{"compound": "orthorhombic CsCuThSe₃ (cesium copper thorium selenide)", "space_group": "Cmcm", "method": "HSE", "calculated band gap [eV]": 2.54}
{"compound": "monoclinic Fe₂O₂(OH)Cl·H₂O", "space_group": "P2₁", "method": "GGA-PBE", "formation energy from the elements [eV atom⁻¹]": -1.07}
{"compound": "HfTa2Ge", "space_group": "I41/amd", "method": "GGA-PBE", "ρ [g cm⁻³]": 13.67, "energy relative to competing phases [meV/atom]": 28, "energy of cohesion [eV atom⁻¹]": 6.99, "electronic density of states at the Fermi level N(EF) [per eV per atom]": 0.59}
{"compound": "orthorhombic LaHfO₂N (lanthanum hafnium oxynitride)", "space_group": "I2₁2₁2₁", "method": "HSE", "cell volume per atom [Å^3/atom]": 13.9}
{"compound": "tetragonal intermetallic Mn₂FeIr", "space_group": "P4/mmm", "method": "r²SCAN", "maximum local magnetic moment [μ_B]": 3.66, "saturation magnetic polarisation Js [T]": 0.57, "absolute spin polarisation at the Fermi level [%]": 64, "energetic preference for ferromagnetism over the lowest-lying alternative ordering [meV per magnetic atom]": -203}
{"compound": "orthorhombic YBiS₃ (yttrium bismuth sulfide)", "space_group": "Pnma", "method": "r²SCAN+rVV10", "calculated band gap [eV]": 1.91}
{"compound": "NbBr4", "space_group": "Cc", "method": "HSE", "calculated lowest direct bandgap [eV]": 1.31}
{"compound": "tetragonal InN₃ (indium nitride)", "space_group": "I4/mcm", "method": "r²SCAN", "calculated lowest direct bandgap [eV]": 0.87}
{"compound": "orthorhombic BaY₂CoO₅ (barium yttrium cobalt oxide)", "space_group": "Immm", "method": "r²SCAN+U", "formation energy from the elements [eV atom⁻¹]": -3.14}
{"compound": "antiperovskite Mg₃SbN", "method": "GGA-PBE", "formation energy from the elements [eV atom⁻¹]": -0.61}
{"compound": "AlReO4", "space_group": "P2/c", "method": "r²SCAN", "ρ [g cm⁻³]": 8.06, "energy relative to competing phases [meV/atom]": 74, "energy of cohesion [eV atom⁻¹]": 6.05}
{"compound": "trigonal Bi₂B₄O₆Se₃", "space_group": "P-3", "method": "r²SCAN", "formation energy from the elements [eV atom⁻¹]": -1.79}